{"compound": "ZnCuSi2O6", "space_group": "Cm", "method": "r2SCAN", "net magnetization [μ_B/atom]": 0.10}
{"compound": "Be3MnCoZn3", "space_group": "P-4m2", "method": "PBE", "net magnetization [μ_B/atom]": 0.25}
{"compound": "CrFe2", "system": "(10-10) film, about 10 Å thick ({211} on the underlying cubic axes), with Ni for the outermost Fe", "method": "PBEsol", "net magnetization [μ_B/atom]": 0.81}
{"compound": "LaNdO3", "space_group": "P3m1", "method": "rSCAN", "net magnetization [μ_B/atom]": 0.60}
{"compound": "(11-20) CsCrS2 surface", "space_group": "R-3m", "system": "d_slab = 7.3 Å", "method": "LDA", "net magnetization [μ_B/atom]": 0.75}
{"compound": "RbMnSb", "space_group": "P4/nmm", "method": "PBEsol", "remark": "not the ground state", "net magnetization [μ_B/atom]": 1.36}
{"compound": "MnBiInTe4", "space_group": "R3m", "method": "PBE+D3(BJ)", "net magnetization [μ_B/atom]": 0.66}
{"compound": "PaBr4", "space_group": "I41/amd", "method": "HSEsol", "net magnetization [μ_B/atom]": 0.20}
{"compound": "(010) Li2CoTiO4 surface", "space_group": "C2/m", "system": "d_slab = 5.9 Å", "method": "PBE", "remark": "doubtful", "net magnetization [μ_B/atom]": 0.38}
{"compound": "O1-cobalt(IV) oxide", "space_group": "P-3m1", "system": "two-dimensional (2D) nanosheet, 1 ML", "method": "PBE+D3(BJ)", "net magnetization [μ_B/atom]": 0.33}
{"compound": "LiFe6Si3Ge", "space_group": "R3m", "method": "PBEsol", "net magnetization [μ_B/atom]": 0.82}
{"compound": "CrVO4 (chromium orthovanadate)", "space_group": "I4_1md", "system": "(110) surface plane, d_slab = 9.1 Å", "method": "PBE", "net magnetization [μ_B/atom]": 0.50}
{"compound": "VPtSSe3", "space_group": "Pm", "system": "two-dimensional (2D) nanosheet, 1 ML", "method": "LDA", "net magnetization [μ_B/atom]": 0.13}
{"compound": "CoAu", "space_group": "P4/mmm", "method": "WC", "net magnetization [μ_B/atom]": 0.88}
{"compound": "RhCo", "space_group": "Pmmn", "system": "(100) surface, 7.8 Å film", "method": "LDA", "net magnetization [μ_B/atom]": 0.93}
{"compound": "Ni2MnAl", "space_group": "P4/mmm", "method": "WC", "net magnetization [μ_B/atom]": 1.05}
{"compound": "2H-VS2", "space_group": "P63/mmc", "method": "PBE+D3(BJ)", "net magnetization [μ_B/atom]": 0.27}
{"compound": "bunsenite (nickel monoxide)", "method": "PBE", "remark": "not the ground state", "net magnetization [μ_B/atom]": 0.88}
{"compound": "BaCo2As2", "space_group": "I4/mmm", "system": "(101) surface, 3.7 Å film", "method": "PBEsol", "net magnetization [μ_B/atom]": 0.35}
{"compound": "PtNiAl3", "system": "(11-20) film, about 8 Å thick, with Ru for the outermost Al", "method": "PBE", "net magnetization [μ_B/atom]": 0.03}
{"compound": "(010) CoNiCu surface", "space_group": "Imm2", "system": "d_slab = 3.6 Å", "method": "PBEsol", "net magnetization [μ_B/atom]": 0.83}
{"compound": "Sr3CdFe2O6", "space_group": "C2/m", "method": "vdW-DF-cx", "net magnetization [μ_B/atom]": 0.51}
{"compound": "(100) VCo3 surface", "space_group": "I4/mmm", "system": "d_slab = 5.2 Å", "method": "PBEsol", "remark": "doubtful", "net magnetization [μ_B/atom]": 0.59}
{"compound": "hexagonal FeGe", "space_group": "P6/mmm", "system": "(10-10) surface, 14.3 Å film", "method": "PBE", "net magnetization [μ_B/atom]": 0.78}
{"compound": "VTaTe4", "space_group": "P2/m", "system": "two-dimensional (2D) nanosheet, 1 ML", "method": "HSEsol", "net magnetization [μ_B/atom]": 0.29}
{"compound": "CoFe", "space_group": "Imma", "lab value": "CoFe (phase not stated): saturation moment per atom 2.4 μB (293 K)", "method": "r2SCAN", "net magnetization [μ_B/atom]": 2.31}
{"compound": "CoNiAl2", "space_group": "P4/mmm", "method": "PBEsol", "net magnetization [μ_B/atom]": 0.12}
{"compound": "hexagonal FeSe", "space_group": "P63/mmc", "system": "(11-20) surface, 7.7 Å film", "method": "LDA", "net magnetization [μ_B/atom]": 1.34}
{"compound": "Ni (nickel)", "system": "film with its surfaces parallel to the (10-10) planes, slab thickness of about 9 Å", "method": "revPBE", "net magnetization [μ_B/atom]": 0.69}
{"compound": "tetragonal iron monotelluride", "space_group": "P4/nmm", "system": "two-dimensional (2D) nanosheet, N = 3 layers", "method": "PBE+D3(BJ)", "net magnetization [μ_B/atom]": 0.99}
{"compound": "face-centered cubic cobalt metal", "lab value": "saturation moment per atom 1.7 μB (close-packed cubic)", "method": "PBEsol", "net magnetization [μ_B/atom]": 1.67}
{"compound": "CoCu", "space_group": "C2/m", "system": "(100) surface, 4.0 Å film", "method": "PBEsol", "net magnetization [μ_B/atom]": 0.83}